Calculated properties

Crystal, Case, Theory, Remark, Result
gas-phase reaction TaO(NH2)3 → TaO(NH2)2 + NH2, -, a collision-limit estimate on PBE0-D3(BJ), not checked against measurements; a structure keeps a stray imaginary mode, "upper-bound log10 k(p→∞) at 200 °C, with k in s⁻¹ -27.9; upper-bound log10 k(p→∞) at 300 °C, with k in s⁻¹ -19.9; upper-bound log10 k(p→∞) at 400 °C, with k in s⁻¹ -14.3"
substitutional chlorine impurity (Cl_O) in amorphous InGaZnO₄, "at an O site originally bonded to Ga at 1.82 Å, Zn at 2.01 Å, In at 2.11 Å, Fermi level at the conduction band minimum, against ½Cl2 and ½O2", HISS, a learned potential made the glass; not checked against measurements; one site in one model, E^f (q = +1) 2.27 eV